Within DFT-LDA, Ti substituting for Mg in wurtzite MgTe in P63mc (1 in 24) (remark: doubtful: it includes the strain energy of another functional's geometry) is found to have a substitutional energy of 2.23 eV.
Within r2SCAN-L, MgAu₆In in P6̄m2 (remark: doubtful) is found to have a N(E) within ~0.4 eV of E_F of 0.335 states/eV per atom.
Within GGA-PBEsol, a (010)-oriented Cs₂Cd₂OSe₂ surface in C2/m (film thickness 8.7 Å) is found to have an E_vac − E_VBM of 4.39 eV.
Within HSE, Zn at the Al position in CaAlB₃O₇ in Cmme (1-in-4 replacement) is found to have a cell parameter a of 7.961 Å, a lattice constant b of 11.70 Å, a lattice parameter c of 4.410 Å, an average nearest-neighbor distance at the 6-coordinate dopant site of 2.011 Å and a ΔV_atom/V_atom of 1.158 %.
Fe₂Co₃Ir₇ in Cmmm was studied in PBEsol+DMFT, where its maximum dynamically screened moment of a d shell in the paramagnetic state equals 1.614 Bohr magnetons, its largest equal-time local magnetic moment of any d shell equals 2.342 Bohr magnetons and its quasiparticle mass renormalization equals 2.071.
MgGa₆Al in P4/mmm was studied in HSE, where its bulk modulus equals 55 GPa.
Mo₃WCr₉ in R3m was studied in GGA-PBEsol, where its V/N equals 12.7 Å³ per atom.
Within HSE, a neutral N interstitial in Mg2Rh in Cmcm (36-atom cell, Mg-rich) (remark: doubtful: it includes the strain energy of another functional's geometry) is found to have a formation energy E_f of 0.58 eV.